Q: What does r²SCAN with spin–orbit coupling give for CsPb (space group #142)?
A: The SOC-induced valence-band spin splitting is 0.00 meV, the coefficient α of the SOC-induced valence-band spin splitting is 0.00 eV Å, the conduction-band spin splitting is 0.00 meV and the spin-splitting parameter α of the conduction band is 0.00 eV Å.

Task: estimate the r²SCAN with spin–orbit coupling result for Na2Tl2Se3 (space group #12).
Answer: SOC-induced valence-band spin splitting 0.00 meV, coefficient α of the SOC-induced valence-band spin splitting 0.00 eV Å, conduction-band spin splitting 0.00 meV and spin-splitting parameter α of the conduction band 0.00 eV Å